First-principles data

a-SiO₂ (4.1 Si-CH₃/nm²), surface C atom (bonded to 4 H; 2.3 Å below the adsorbate-free surface's top heavy atom) beside reacted atomic H (turned into CH4 (with CH3 from the slab, with no bond to the surface)), coverage 0.69 × 10¹⁴ cm⁻² | PBEsol ΔSCF on r2SCAN+rVV10 geometries (remark: its lab check passed, but had no case like this; one small patch, and a learned potential made the glass; other products may be lower) | C 1s binding energy (referenced to the vacuum level of the adsorbate-free surface, calibrated to one measured line) 288.94 eV